{"compound": "alpha-Co2Si", "system": "spin polarization neglected", "method": "RPBE", "N(E) within ~0.4 eV of E_F [states/eV per atom]": 1.026}
{"compound": "monoclinic C5Nb6", "system": "(001) biaxial strain, ε = -1.2%", "method": "AM05", "N(E) within ~0.4 eV of E_F [states/eV per atom]": 0.333}
{"compound": "Ti2Pt3Se10", "space_group": "P-3m1", "system": "-1.2% biaxial strain in the (0001) plane", "method": "optB88-vdW", "N(E) within ~0.4 eV of E_F [states/eV per atom]": 0.290}
{"compound": "Ti7TaSiC3", "space_group": "Cm", "method": "DFT (PBE)", "N(E) within ~0.4 eV of E_F [states/eV per atom]": 0.701}
{"compound": "orthorhombic tantalum niobium carbide Ta2NbC3", "space_group": "Ima2", "system": "in the unit cell of Ta2NbN3", "method": "r2SCAN+rVV10", "N(E) within ~0.4 eV of E_F [states/eV per atom]": 0.522}
{"compound": "antiperovskite CCo3Mg", "system": "FM spin arrangement", "method": "DFT (PBE)", "N(E) within ~0.4 eV of E_F [states/eV per atom]": 0.859, "spin polarisation in the vicinity of the Fermi level [%]": -27.42, "maximum site-projected spin moment [μB]": 0.402}
{"compound": "orthorhombic niobium tungsten molybdenum selenide Nb2WMoSe8", "space_group": "Imm2", "method": "r2SCAN meta-GGA", "N(E) within ~0.4 eV of E_F [states/eV per atom]": 0.402}
{"compound": "orthorhombic niobium tungsten molybdenum sulfide NbWMo2S8", "space_group": "Pmm2", "system": "ε_[100] = -1%, uniaxial", "method": "DFT (PBE)", "remark": "doubtful", "N(E) within ~0.4 eV of E_F [states/eV per atom]": 0.230}
{"compound": "trigonal titanium tantalum aluminum carbide TiTa5Al2C4", "space_group": "P3m1", "system": "ε_[11-20] = -2.4%, uniaxial", "method": "DFT (PBE)", "N(E) within ~0.4 eV of E_F [states/eV per atom]": 0.276}
{"compound": "W2GeSi3", "space_group": "Imma", "system": "at 3 GPa", "method": "DFT (PBE)", "N(E) within ~0.4 eV of E_F [states/eV per atom]": 0.167}
{"compound": "orthorhombic titanium niobium nitride Ti2NbN3", "space_group": "Pmmm", "system": "+2.25% shear deformation between [001] and [010]", "method": "r2SCAN meta-GGA", "N(E) within ~0.4 eV of E_F [states/eV per atom]": 0.428, "E_strained − E_unstrained [meV/atom]": 2.286, "τ [GPa]": 3.234}
{"compound": "trigonal CPbSiSn", "space_group": "P3m1", "method": "DFT-LDA", "N(E) within ~0.4 eV of E_F [states/eV per atom]": 0.366}
{"compound": "monoclinic CN7Nb8", "space_group": "C2/m", "system": "ε_[100] = -0.5%, uniaxial", "method": "r2SCAN meta-GGA", "N(E) within ~0.4 eV of E_F [states/eV per atom]": 0.265, "E_strained − E_unstrained [meV/atom]": 0.400, "uniaxial stress σ (positive in tension) [GPa]": -2.455}
{"compound": "tetragonal intermetallic HfAl", "space_group": "P4/mmm", "method": "r2SCAN meta-GGA", "N(E) within ~0.4 eV of E_F [states/eV per atom]": 0.640}
{"compound": "monoclinic titanium tantalum vanadium carbide Ti6TaVC4", "space_group": "Cm", "system": "at 9 GPa", "method": "DFT-LDA", "N(E) within ~0.4 eV of E_F [states/eV per atom]": 0.632}
{"compound": "orthorhombic intermetallic FePt2Ni", "space_group": "Cmmm", "system": "(001) plane strained biaxially by +2%, remaining dimensions unchanged", "method": "DFT (PBE)", "N(E) within ~0.4 eV of E_F [states/eV per atom]": 1.164, "maximum site-projected spin moment [μB]": 3.129}
{"compound": "trigonal intermetallic AuIn", "space_group": "P3m1", "method": "WC", "N(E) within ~0.4 eV of E_F [states/eV per atom]": 0.344}
{"compound": "rhombohedral yttrium scandium aluminum nitride YSc2Al2N5", "space_group": "R3m", "system": "ordered R3m structure with 10% unlike-atom pairs", "method": "WC", "N(E) within ~0.4 eV of E_F [states/eV per atom]": 0.040}
{"compound": "Ge2Si5C5", "space_group": "P3m1", "system": "at 1 GPa", "method": "optB88-vdW", "N(E) within ~0.4 eV of E_F [states/eV per atom]": 0.213}
{"compound": "hexagonal intermetallic ScMn6Sn6", "space_group": "P6/mmm", "system": "spin polarization neglected", "method": "r2SCAN meta-GGA", "remark": "doubtful", "N(E) within ~0.4 eV of E_F [states/eV per atom]": 1.516}
{"compound": "hexagonal Re2SSe3", "space_group": "P-6m2", "method": "DFT-LDA", "N(E) within ~0.4 eV of E_F [states/eV per atom]": 0.678}
{"compound": "hexagonal intermetallic Ti12In2TlSn", "space_group": "P-6m2", "system": "ε_[0001] = +2.25%, uniaxial", "method": "PW91", "N(E) within ~0.4 eV of E_F [states/eV per atom]": 1.232}
{"compound": "orthorhombic intermetallic MnFeNi2", "space_group": "Cmmm", "system": "(100) plane strained biaxially by +2.4%, remaining dimensions unchanged", "method": "DFT (PBEsol)", "N(E) within ~0.4 eV of E_F [states/eV per atom]": 1.045, "maximum site-projected spin moment [μB]": 2.968, "E_strained − E_unstrained [meV/atom]": 17.45, "mean in-plane normal stress in the tension-positive convention [GPa]": 10.20}
{"compound": "PbSi5C5Sn", "space_group": "P3m1", "system": "+1.6% biaxial strain in the (0001) plane", "method": "r2SCAN meta-GGA", "N(E) within ~0.4 eV of E_F [states/eV per atom]": 0.125}